Simulation summary

Task: estimate the r²SCAN molecular dynamics result for one impact of a neutral 15 eV Ar atom on unterminated amorphous Al₂O₃ (incident normally, aim point 0.1 Å from the uppermost atom, O, path passing top-level O at 0.10 Å and Al 0.5 Å below the top at 1.49 Å, slab at 0 K, depth is distance below the host's highest atom, negative above it) (remark: one trajectory, not a mean; a learned potential made the glass).
Answer: depth of the impinging particle after 97.1 fs of simulation time -0.46 Å, depth of the impinging particle after 138.9 fs of simulation time -0.65 Å, depth of the impinging particle after 180.9 fs of simulation time -0.98 Å, depth of the impinging particle after 222.9 fs of simulation time -1.33 Å, depth of the impinging particle after 264.9 fs of simulation time -1.67 Å and depth of the impinging particle after 306.9 fs of simulation time -2.00 Å

Task: estimate the r²SCAN molecular dynamics result for one impact of a neutral 25 eV Ar atom on silanol-bearing (4.9 single SiOH per nm²) α-cristobalite SiO₂(101) given 2.5 HCl per nm² (incident along the normal, aimed at a point 0.1 Å from the highest Si atom, on a line that passes 1.16 Å from H 0.5 Å above the top and 0.81 Å from O 0.1 Å below the top, slab at 0 K, depths below the host's highest atom, negative above it) (remark: one trajectory, not a mean).
Answer: depth of the impinging particle after 1.2 fs of simulation time -3.85 Å, depth of the impinging particle after 7.1 fs of simulation time -3.20 Å, depth of the impinging particle after 13 fs of simulation time -2.55 Å, depth of the impinging particle after 19 fs of simulation time -1.91 Å, depth of the impinging particle after 26.3 fs of simulation time -1.19 Å and depth of the impinging particle after 27.6 fs of simulation time -1.08 Å